formula  space group  functional  Al–neighbour distance averaged over the 8 closest atoms [Å]
AlMo  P2/m  DFT (PBEsol)  2.700